Simulation summary

orthorhombic Hf0.5Zr0.5O2(100) on amorphous SiO2, O vacancy with added N (charge +5; 1.0 Å into the amorphous SiO2 from the interface; nearest its centre are N at 0.0 Å, O at 1.2 Å and O at 1.3 Å) in a stack
functional: PBEsol on HSE06 geometries
remark: atoms' shifts narrowly missed their lab check; one small model of the interface; the alloy is an ordered stand-in; includes a wider rearrangement of the stack; atoms move off their sites; the passivant doesn't stay bonded at the defect
defect-induced initial-state ΔEB(O 1s) for one atom at a distance of 1.2 Å from the defect center: 3.75 eV
defect-induced initial-state ΔEB(O 1s) for one atom at a distance of 1.3 Å from the defect center: 4.39 eV
defect-induced initial-state ΔEB(Si 2p) for one atom at a distance of 2.5 Å from the defect center: 2.23 eV
defect-induced initial-state O 1s binding-energy shift for one atom 2.6 Å from the defect center (lower-valued of 2 site types at that distance): 1.04 eV
initial-state O 1s core-electron binding energy shift (ΔCEBE) induced by the defect on one atom lying 2.6 Å from its centre, the higher in value of 2 classes at that radius: 1.66 eV
defect-induced initial-state ΔEB(O 1s) for one atom at a distance of 2.7 Å from the defect center: 1.21 eV

amorphous HfO2 film on amorphous SiO2, interstitial H (charge -1; 2.3 Å into the amorphous SiO2 from the interface; nearest its centre are H at 0.0 Å, Si at 1.5 Å and O at 2.4 Å) in a stack
functional: PBEsol on HSE06 geometries
remark: atoms' shifts narrowly missed their lab check; one small model of the interface
defect-induced initial-state ΔEB(O 1s) for one atom at a distance of 2.7 Å from the defect center: -0.48 eV
defect-induced initial-state ΔEB(O 1s) for one atom at a distance of 2.8 Å from the defect center: -0.24 eV

4H-SiC(1-100) with an overlayer of SiO2, interstitial H (charge 0; spin moment 1 μB; 1.8 Å into the amorphous SiO2 from the interface; nearest its centre are H at 0.0 Å, O at 1.0 Å and O at 2.0 Å) in a stack
functional: PBEsol on HSE06 geometries
remark: atoms' shifts narrowly missed their lab check; one small model of the interface; its carriers may lie in a trap of the stack's own; the H stays a proton, with its electrons on the stack's own atoms
defect-induced initial-state ΔEB(O 1s) for one atom at a distance of 2.8 Å from the defect center: 0.09 eV
defect-induced initial-state ΔEB(Si 2p) for one atom at a distance of 3.1 Å from the defect center: 0.19 eV
defect-induced initial-state O 1s binding-energy shift for one atom 3.2 Å from the defect center (lower-valued of 2 site types at that distance): -0.06 eV
initial-state O 1s core-electron binding energy shift (ΔCEBE) induced by the defect on one atom lying 3.2 Å from its centre, the higher in value of 2 classes at that radius: 0.06 eV
defect-induced initial-state Si 2p binding-energy shift for one atom 3.2 Å from the defect center (lower-valued of 2 site types at that distance): -0.04 eV
initial-state Si 2p core-electron binding energy shift (ΔCEBE) induced by the defect on one atom lying 3.2 Å from its centre, the higher in value of 2 classes at that radius: 0.10 eV

HfO2/SiO2/Si(110), O vacancy (charge +1; spin moment 1 μB; 1.5 Å into the amorphous HfO2 from the SiO2/HfO2 interface nearest the channel's upper face; nearest its centre are Hf at 2.0 Å, Hf at 2.1 Å and Hf at 2.1 Å) in a stack
functional: PBEsol on HSE06 geometries
remark: atoms' shifts narrowly missed their lab check; one small model of the interface
defect-induced initial-state ΔEB(O 1s) for one atom at a distance of 3.6 Å from the defect center: 0.14 eV
defect-induced initial-state ΔEB(Si 2p) for one atom at a distance of 3.8 Å from the defect center: 0.47 eV
defect-induced initial-state ΔEB(Hf 4f) for one atom at a distance of 3.8 Å from the defect center: 0.18 eV
defect-induced initial-state ΔEB(O 1s) for one atom at a distance of 3.9 Å from the defect center: 0.27 eV

atomistic model 2 of the all-amorphous SiO2-on-InGaZnO4 stack, O vacancy with added 2 H (charge +2; 1.1 Å into the amorphous SiO2 from the interface; nearest its centre are H at 1.3 Å, In at 1.4 Å and O at 1.6 Å) in a stack
functional: PBEsol on HSE06 geometries
remark: atoms' shifts narrowly missed their lab check; one small model of the interface
defect-induced initial-state ΔEB(O 1s) for one atom at a distance of 2.6 Å from the defect center: 1.60 eV
defect-induced initial-state O 1s binding-energy shift for one atom 3.1 Å from the defect center (lower-valued of 2 site types at that distance): 0.97 eV
initial-state O 1s core-electron binding energy shift (ΔCEBE) induced by the defect on one atom lying 3.1 Å from its centre, the higher in value of 2 classes at that radius: 1.53 eV
defect-induced initial-state ΔEB(O 1s) for one atom at a distance of 3.3 Å from the defect center: 0.72 eV
defect-induced initial-state ΔEB(O 1s) for one atom at a distance of 3.4 Å from the defect center: 2.03 eV
defect-induced initial-state ΔEB(O 1s) for one atom at a distance of 3.6 Å from the defect center: 1.01 eV

ZrO2/SiO2 on Si(001), Si dangling bond (backed by two Si and one O) (charge -1; 0.1 Å into the Si from the Si/SiO2 interface at the channel's lower face; nearest its centre are Si at 0.0 Å, O at 1.7 Å and Si at 2.4 Å) in a stack
functional: PBEsol on HSE06 geometries
remark: atoms' shifts narrowly missed their lab check; one small model of the interface
defect-induced initial-state ΔEB(O 1s) for one atom at a distance of 4.4 Å from the defect center: -0.24 eV